optB86b-vdW predicts that Ga2GeSi2Te3 (R3m, no. 160) has a V/N of 27.2 Å3/atom.